DFT results

[r2SCAN] Sc4Pd2In5 (space group P2/m, no. 10): formation energy = -0.66 eV/atom
[HSE06] In4GeS4 (space group Pa-3, no. 205): formation energy = -0.58 eV/atom
[HSE06+D3] ordered AgIn0.5Ga0.5Te2 (space group I-4, no. 82): formation energy = -0.30 eV/atom
[r2SCAN] Cu2CdGeTeS3 (space group Cm, no. 8): formation energy = -0.42 eV/atom
[r²SCAN+rVV10] Bi4As2S3 (space group P-3m1, no. 164): formation energy = -0.23 eV/atom
[r2SCAN] melilite-type Ca2ZnSi2O7: formation energy = -3.00 eV/atom
[r2SCAN] ordered Ba0.5Ca0.5TiO3 (space group Amm2, no. 38): formation energy = -3.40 eV/atom
[r2SCAN] tantalum digermanide (space group P6222, no. 180): formation energy = -0.20 eV/atom